Formula; Symmetry; Case; Functional; Ionization potential [eV]
pyrite-type RuS2; Pa-3; (001) surface, 5.6 Å film; HSE06; 5.7
ordered Mg0.5Zn0.5O; P4/mmm, no. 123; (110) surface plane, 12.7 Å film; LDA; 4.9